First-principles data

Within DFT-LDA, the (100) surface of PtCoAl (I4mm) (4.1 Å film) (remark: doubtful: it includes the strain energy of another functional's geometry) is found to have an E_surf of 2.48 J m⁻².

Within DFT-LDA, an As2In3P(010) slab (Imm2, no. 44) (6.3 Å film) is found to have an E_surf of 0.70 J m⁻².

The (11-20) surface of SrCaO2 (P-6m2) (5.1 Å film) was studied in GGA-PBEsol, where its E_surf equals 1.22 J m⁻².

Within MACE-MPA-0 (machine-learned potential), an O4SnTi(100) slab (Pmn2_1, no. 31) (4.6 Å film) is found to have an E_surf of 1.67 J m⁻².